Calculated properties

- normal spinel MgGa2O4, carriers: electrons: PBEsol, with the gap widened to HSE06's electronic dielectric constant with a scissor shift to the HSE06 band gap 3.4, static relative permittivity εr with the bandgap opened to match HSE06 9.8
- Cd4BeTe5 in I-4: PBEsol, with the gap widened to HSE06's electronic dielectric constant with a scissor shift to the HSE06 band gap 7.2, static relative permittivity εr with the bandgap opened to match HSE06 10.2
- SrAl2C2 in P-3m1, carriers: electrons: PBEsol, with the gap widened to HSE06's electronic dielectric constant with a scissor shift to the HSE06 band gap 8.6, static relative permittivity εr with the bandgap opened to match HSE06 21.1
- TbVO4 in I4_1/amd: PBEsol, with the gap widened to HSE06's (remark: 4f levels left out) electronic dielectric constant with a scissor shift to the HSE06 band gap 3.8, static relative permittivity εr with the bandgap opened to match HSE06 12.1
- Ag3GeF7 in Cm: PBEsol, with the gap widened to HSE06's electronic dielectric constant with a scissor shift to the HSE06 band gap 2.9, static relative permittivity εr with the bandgap opened to match HSE06 12.0
- InGa3Se4 in P3m1, carriers: holes: PBEsol, with the gap widened to HSE06's electronic dielectric constant with a scissor shift to the HSE06 band gap 6.7, static relative permittivity εr with the bandgap opened to match HSE06 9.0
- As2Te2S in R-3m: PBEsol, with the gap widened to HSE06's electronic dielectric constant with a scissor shift to the HSE06 band gap 27.3, static relative permittivity εr with the bandgap opened to match HSE06 115.4
- 2H-MoSe2: PBEsol, with the gap widened to HSE06's electronic dielectric constant with a scissor shift to the HSE06 band gap 12.0, static relative permittivity εr with the bandgap opened to match HSE06 12.3